First-principles data

Q: What does HSE06 on r2SCAN geometries give for a Zn atom (bonded to 5 O; to 4 O without the defect; 2.54 Å from the defect) at interstitial H (charge -1; as a hydroxyl; nearest metals Zn at 2.5 Å, Zn at 2.5 Å, Ga at 2.7 Å, In at 2.9 Å and Ga at 3.0 Å) in a-InGaZnO4 (remark: such values missed their lab check; a learned potential made the glass; it may ionize in a larger cell; metals trap two of the electrons, and in HSE06 such forms are almost never as stable as charge +1)?
A: The QCC C_Q for Zn-67 is -25.3 MHz.